Calculated properties

Crystal, Space group, Case, Theory, Result
As4S2Se, "R-3m, no. 166", -, r2SCAN+D4, V/N 22 Å3/atom
CTi3Tl, "Pm-3m, no. 221", -, DFT (r2SCAN), modulus of rigidity 81 GPa; Young's modulus 208 GPa
SnS2, I4/mcm, -, r2SCAN+rVV10, magnetic moment per atom 0.0 μB per atom
ordered Mg0.8Zn0.2O, "I4/m, no. 87", -, "derived from HSE06, and from the study of self-trapping (r2SCAN+rVV10, with the carrier's self-interaction removed), with any spin-orbit correction", computed band gap (including any spin-orbit correction) minus the self-trapped hole level depth 4.11 eV
As3Ca2CoNi2, "Immm, no. 71", -, DFT (r2SCAN), V/N 17 Å3/atom
O12TeY6, "R-3, no. 148", -, DFT (r2SCAN), r2SCAN-calculated ε_inf 3.86
Ag8Hg3Ge4RuTe8S8, C2, -, r2SCAN+rVV10, E_f -0.1 eV atom⁻¹
CdGe2I6, "P-31m, no. 162", -, r2SCAN+rVV10, magnetic moment per atom 0.0 μB per atom
Se5Zr, "Cmcm, no. 63", -, r2SCAN+D4, sliding energy barrier 2.61 meV Å⁻²; barrier height for layer gliding (at the higher-barrier gap where there are two) 2.61 meV Å⁻²
Ag2HgSSnTe3, "Cm, no. 8", -, HSE06+D3, computed energy band gap 0.6 eV
CaCuPt, "Imma, no. 74", -, DFT (PBEsol), B0 115 GPa
Mg4SSe2Te, "P-4m2, no. 115", -, DFT (r2SCAN), D_calc 3.19 g/cm3; ΔE vs. competing phases 33 meV atom⁻¹; cohesive energy Ec 3.53 eV atom⁻¹
Cd2Si2AsP3, C2, (11-1) surface, r2SCAN+rVV10, electron affinity χ from a semilocal functional 4.01 eV; depth of the valence band maximum below the vacuum level in semilocal DFT 5.47 eV
GePdS, "Pca2_1, no. 29", -, r2SCAN+rVV10, magnetic moment per atom 0.0 μB per atom
SrCu2Sb2, P4/nmm, (111) surface, r2SCAN+rVV10, surface energy per unit area 0.8 J/m^2
Na2S2Zn, "Ibam, no. 72", "neutral missing Zn atom, at the Zn-rich extreme", DFT (r2SCAN), defect formation energy 3.3 eV